Simulation summary

interstitial H in amorphous In-Sn-Zn oxide (In:Sn:Zn = 1:1:1) (mean over samples) was studied in HSE06 + transition-state theory with r2SCAN prefactors (remark: a learned potential made the glass; the activation energy is too high, to judge by measurements on In-Ga-Zn oxides), where its base-10 logarithm of the defect diffusivity in cm²/s at 100 °C, Fermi energy at the conduction band edge, with trapping at charge -1 equals -19.3, its base-10 logarithm of the defect diffusivity in cm²/s at 200 °C, Fermi energy at the conduction band edge, with trapping at charge -1 equals -15.6, its base-10 logarithm of the defect diffusivity in cm²/s at 300 °C, Fermi energy at the conduction band edge, with trapping at charge -1 equals -13.2 and its base-10 logarithm of the defect diffusivity in cm²/s at 400 °C, Fermi energy at the conduction band edge, with trapping at charge -1 equals -11.5.

Within RPBE//r2SCAN+rVV10, the reaction In(OH)2* + F* → In vacancy + InF(OH)2(g) at a top In atom (originally bonded to 3 O and 3 F) on fluorinated In2O3(111) surface of the bixbyite phase at a F coverage of 3.4 nm⁻² (cell area 1.78 nm²) (remark: not checked against measurements) is found to have an E_des of the etch product of 3.90 eV.

A free-standing 1.49 nm thick (11-20) film of Al3Ir in P63/mmc (7 atomic layers, 300 K, current along [1-100]) was studied in RPBE on rescaled r2SCAN geometries (remark: not checked against measurements), where its width-normalised Sharvin conductance GSh/W equals 6.89 G₀/nm, its Sharvin conductance per unit area equals 0.353 ×10¹⁵ S/m², its ratio of ballistic conductance per cross-sectional area to that of the bulk equals 1.39 and its conductivity relative to bulk at the same constant relaxation time equals 1.37.

polar orthorhombic (Pca21) Hf0.5Zr0.5O2 with Ga on 6.25% of the cation sites and P on 6.25% of the cation sites (stress-free, one quasi-random Hf14Zr14Ga2P2O64 cell) was studied in r2SCAN+rVV10, where its Z*(Ga), mean equals 3.36 e, its Z*(Hf), mean equals 5.21 e, its Z*(Zr), mean equals 5.28 e, its Z*(P), mean equals 4.09 e and its Z*(O), mean equals -2.53 e.

Within harmonic transition-state theory on optB88-vdW//rev-vdW-DF2, scission of surface-bound Mo(C6H6)2 into surface-bound Mo(C6H6) and C6H6 on Mo(321) predosed with O to 10.8 atoms/nm² (A = 1.67 nm²) (remark: the same calculation in rev-vdW-DF2 missed its lab check on clean surfaces' barriers; includes a transfer of charge that depends on the cell, and is probably overstated; an adsorbed state may be short-lived; it may split as it lands; the barrier may be far too high, as the top wasn't joined to the reactant; no saddle, as the path falls straight to the products; may be too fast, as any rise to the separated fragments isn't counted) is found to have a log10(kf/s⁻¹) at 200 °C of -11.7, a log10(kf/s⁻¹) at 300 °C of -7.4 and a log10(kf/s⁻¹) at 400 °C of -4.4.

A Zn atom (bonded to 4 O; 2.90 Å from the defect) at interstitial H (charge -1; as a hydroxyl; nearest metals In at 2.6 Å, In at 2.6 Å, In at 2.7 Å, Zn at 2.9 Å and In at 2.9 Å) in amorphous In-Zn mixed oxide with a molar In-to-Zn ratio of 5:1 was studied in DFT-r2SCAN (remark: not checked against measurements; a learned potential made the glass; it may ionize in a larger cell; metals trap two of the electrons, and in HSE06 such forms are almost never as stable as charge +1; includes a lasting rearrangement of the glass; without the cell's charged background, about 0.2 eV higher per unit of positive charge; with the core hole its sign may differ), where its initial-state ΔBE(Zn 1s) vs. the Zn mean in the defect-free film equals -0.43 eV and its initial-state Zn 1s core-level binding energy shift relative to the same atom in the defect-free structure equals -0.14 eV.

A silicon–tantalum defect pair (Si(Zr)–Ta(Zr)) in monoclinic O2Zr in P21/c, #14 (charge 0, spin 1/2, about C1 symmetry, nucleus: Zr with 7 O at 2.04 to 2.28 Å, 3.47 Å from the atom with the most spin) was studied in DFT-HSE06 (remark: this charge is never the stable one), where its ∫(ρ↑ − ρ↓) dV over the atom's Voronoi cell equals 0.011 electrons, its PAW-sphere s spin population of the atom equals 0.003 electrons, its p-orbital spin population in the atom's PAW sphere equals 0.001 electrons and its d-projected spin magnetization within the atom's PAW sphere equals 0.009 electrons.

A surface Si atom (bonded to F and 2 Si, and to C of the adsorbate; 1.4 Å below the adsorbate-free surface's top heavy atom) beside reacted hexafluorobutadiene (split into C4F5 (on Si) and F (on Si)) on Si(100)-(2×1), with one F on each dimer atom (coverage 0.85 per nm²) was studied in PBEsol ΔSCF on r2SCAN+rVV10 geometries (remark: its lab check passed, but had no case like this; other products may be lower), where its Si 2p3/2 core-level binding energy (CLBE, from the surface's pre-adsorption vacuum level, aligned to one measured peak) equals 107.01 eV and its Si 2p3/2 CLS relative to the substrate component equals 1.38 eV.

Within HSE06-D3(BJ)//r2SCAN+rVV10, the reaction O-SnCl3* + NH3 → O-SnCl2(NH2)* + HCl (co-reactant's ligand exchange; following O-H* + SnCl4 → O-SnCl3* + HCl; the grafted Sn is bonded to one O of the surface) on α-cristobalite SiO2(101) with 4.9 single silanols per nm² (1.63 nm² cell) (remark: r2SCAN+rVV10 missed its lab check on barriers; a lower path may exist) is found to have a reaction barrier with respect to the adsorbed initial state of 1.40 eV, a ΔETS (vs. separated reactants) of 0.04 eV, an Ea,rev (from adsorbed products) of 0.09 eV and a largest energy rise from any state to any later state along the reaction coordinate, including product desorption of 1.82 eV.

Within r2SCAN-D4/SMD//B3LYP-D4, the wet-etch step in which HBr in water breaks the Mo-O bond of the MoO3 cluster model MoO2(OH)-OMoO2OH (3 extra explicit H2O, [preassociated etchant] = 1 M, via initial coordination of the entering group to the metal) (remark: this method missed its lab check; the vibrations don't confirm a saddle; includes the metal's uptake of water; the metal may hold too few waters; forms with a further bridge, which can be much lower, were left out) is found to have a Gibbs free energy of TS2 (Mo–O bond cleavage) relative to the separated reactants at 25 °C of 42.2 kJ/mol.

Within ωB97M-V//ωB97X-D3(BJ), the reactant complex of the gas-phase abstraction Sc(Me-amd)3 + OH → Sc(CH3NC(CH2)NCH3)(Me-amd)2 + H2O (doublet; Me-amd: N,N'-dimethylacetamidinate) (remark: not checked against measurements) is found to have an enthalpy minus the summed enthalpies of the isolated reactants, all at 298 K of -141.3 kJ/mol.

Within DFT-r2SCAN, an O atom (bonded to 2 In and 1 Zn; 3.61 Å from the defect) at an O vacancy with one H 2.8 Å away (charge -1; as H on metal; the missing O was bonded to 2 Ga and 2 Zn; the metals nearest to the vacant site are Ga at 1.5 Å, Ga at 1.6 Å, Zn at 2.5 Å, Zn at 2.8 Å and Ga at 3.6 Å) in amorphous InGaZnO4 of low density (5.24 g/cm³) (remark: not checked against measurements; a learned potential made the glass; metals trap two of the electrons, and in HSE06 such forms are almost never as stable as charge +1; without the cell's charged background, about 0.2 eV higher per unit of positive charge; with the core hole its sign may differ) is found to have an initial-state ΔBE(O 1s) vs. the O mean in the defect-free film of -0.64 eV and an initial-state O 1s core-level binding energy shift relative to the same atom in the defect-free structure of -0.15 eV.

A Ga atom (bonded to 5 O at 1.90 to 2.01 Å) in amorphous Ga-Zn oxide (Ga:Zn = 5:1) (defect-free, quenched sample 8) was studied in DFT-r2SCAN (remark: such values missed their lab check; a learned potential made the glass), where its ⁷¹Ga quadrupole coupling constant (C_Q) equals 6.8 MHz and its EFG asymmetry parameter η equals 0.17.

Ni(C2H3O2)3(H2O)3⁻ (aq) (octahedral, triplet, ligand bound by 3 carboxyl O; ligand, in any protonation state: acetate) was studied in ωB97M-V/SMD//B3LYP-D4 with no outer waters, where its IAO-derived charge on the nickel atom equals 1.36 e, its mean intrinsic atomic orbital charge per acetate ligand equals -0.76 e, its average intrinsic atomic orbital (IAO) charge per coordinated water molecule equals -0.03 e, its highest IAO charge on any H atom equals 0.414 e and its spin population at the Ni center equals 1.77.

Within r2SCAN+rVV10, a free-standing (001) film of 6 cation layers cut from brookite (Pbca) TiO2 (indexed on a 9.2 × 5.4 × 5.1 Å cell, with 1 × (3 O replaced by 2 N) on each face per 50 Å² cell) (remark: not checked against measurements) is found to have a surface stress f along the 5.44 Å cell axis (f > 0 for tension) of -1.06 N/m, a surface stress σs perpendicular to the 5.44 Å cell vector (negative if compressive) of -0.82 N/m and a shear surface stress along the 5.44 Å cell edge (absolute value) of 0.80 N/m.

the wet chemical oxidation of the Ge-Si bond in SiGe (cluster model Ge(OH)F2-SiH3) by aqueous H2O2 (3 extra explicit H2O, [etchant] = 1 M, multistep oxidation pathway) was studied in ωB97M-V/C-PCM//B3LYP-D4 (remark: this method missed its lab check; probably too high, as this functional overestimates saddles with a long O-O bond), where its Gibbs energy of the fifth transition state relative to the separated reactants (Ge-O forms, O-O breaks and 3 H transfers, 25 °C) equals 38.7 kJ/mol.